{"compound": "trigonal ZrHfN", "space_group": "P3m1, trigonal", "system": "(0001)-oriented surface, Zr termination above N", "method": "r2SCAN meta-GGA", "workfunction [eV]": 4.21}
{"compound": "tetragonal GaZnRh4Fe2", "space_group": "P4/mmm, tetragonal", "system": "(101)-oriented surface, a half layer of Rh termination above ZnGa", "method": "r2SCAN meta-GGA", "workfunction [eV]": 4.51}
{"compound": "monoclinic Co2Zr2Sc3", "space_group": "C2/m, monoclinic", "system": "(20-1)-oriented surface, Zr termination above Sc", "method": "r2SCAN meta-GGA", "workfunction [eV]": 3.12}
{"compound": "monoclinic Rh2RuCoLa8", "space_group": "P2/m, monoclinic", "system": "(010)-oriented surface, a half layer of La2Co termination above La2Rh", "method": "r2SCAN meta-GGA", "workfunction [eV]": 2.52}
{"compound": "monoclinic Sn2La5O12", "space_group": "C2/m, monoclinic", "system": "(001)-oriented surface, 2 O termination above La", "method": "r2SCAN meta-GGA", "workfunction [eV]": 5.58}
{"compound": "monoclinic Ba5P5I3", "space_group": "C2/m, monoclinic", "system": "(001)-oriented surface, I termination above Ba, P and P", "method": "r2SCAN+rVV10", "workfunction [eV]": 3.57}
{"compound": "orthorhombic AlGaInSb3", "space_group": "Imm2, orthorhombic", "system": "(001)-oriented surface, In termination above Sb and Al", "method": "r2SCAN+rVV10", "workfunction [eV]": 4.16}
{"compound": "tetragonal GaFe6Si", "space_group": "P4/mmm, tetragonal", "system": "(100)-oriented surface, Fe3Ga termination above Fe3Si", "method": "r2SCAN meta-GGA", "workfunction [eV]": 4.79}
{"compound": "tetragonal Mg4SrGe2", "space_group": "P42/mnm, tetragonal", "system": "(110)-oriented surface, 2 Mg termination above Mg2Ge", "method": "r2SCAN meta-GGA", "workfunction [eV]": 3.30}
{"compound": "tetragonal ZnSrBa", "space_group": "I4mm, tetragonal", "system": "(001)-oriented surface, Sr termination above Zn", "method": "r2SCAN meta-GGA", "workfunction [eV]": 2.77}
{"compound": "MgCu2-type Rh2Ba", "system": "(100)-oriented surface, Ba termination above 2 Rh", "method": "r2SCAN meta-GGA", "workfunction [eV]": 2.17}
{"compound": "orthorhombic Sn4Pd2CaSr", "space_group": "Amm2, orthorhombic", "system": "(010)-oriented surface, Sn4Pd2CaSr termination above Sn4Pd2CaSr", "method": "r2SCAN meta-GGA", "workfunction [eV]": 3.84}